{"formula": "Si0.5Ge0.5(100)-(2×1), with one H on each dimer atom, then modified (H replaced by F: 6.5 per nm²)", "case": "recoil ejection of SiF3 from the surface, kick along the outward normal to the group SiF3 as a whole, which has 1 Si-Ge bond to the surface and whose Si lies 0.98 Å below the highest atom, 1.22 nm² cell at 0 K", "xc": "DFT-r2SCAN", "r(Si–Ge) of the bond to the substrate prior to the kick [angstrom]": 2.37, "mean Si-F bond length within the group (before the kick) [Å]": 1.58, "net Bader (AIM) charge on the group in the pre-recoil state [e]": 0.04}